{"compound": "α-quartz GeO2(0001) surface", "space_group": "P3221, trigonal", "system": "5.7 Å thick layer", "method": "GGA-PBE", "electron affinity [eV]": 6.30}
{"compound": "GaInSbAs(11-20) surface", "space_group": "R3m, rhombohedral", "system": "6.5 Å thick layer", "method": "vdW-DF2", "electron affinity [eV]": 4.52}
{"compound": "ordered Mg0.25Zn0.75O(010) surface", "space_group": "Cm, monoclinic", "system": "8.1 Å thick layer", "method": "GGA-PBEsol", "electron affinity [eV]": 4.21}
{"compound": "Sn2Sb2Se5(010) surface", "space_group": "Cm, monoclinic", "system": "8.9 Å thick layer", "method": "DFT-LDA", "electron affinity [eV]": 4.75}
{"compound": "Au2O3(010) surface", "space_group": "Fdd2, orthorhombic", "system": "12.8 Å thick layer", "method": "HSE06@PBE", "remark": "doubtful: the step to a band edge, which was taken from another method's bands, may not hold here", "electron affinity [eV]": 6.31}
{"compound": "1T-SnSe2", "system": "ultrathin sheet, 5 ML", "observed": "SnSe2 (P-3m1): electron affinity = 5.18 eV (n-type)", "method": "r²SCAN+rVV10", "electron affinity [eV]": 5.37}
{"compound": "PtSnTiSe6", "space_group": "Cm, monoclinic", "system": "ultrathin sheet, 1 ML", "method": "r2SCAN meta-GGA", "electron affinity [eV]": 4.93}
{"compound": "Ga3As2Sb", "space_group": "Imm2", "system": "(010) surface, 12.3 Å film", "method": "GGA-PBEsol", "electron affinity [eV]": 4.05}